Formula; Symmetry; System; Theory; Work function φ [eV]
PtB; P-3m1; (11-20) surface, 6.1 Å film; HSE06; 4.96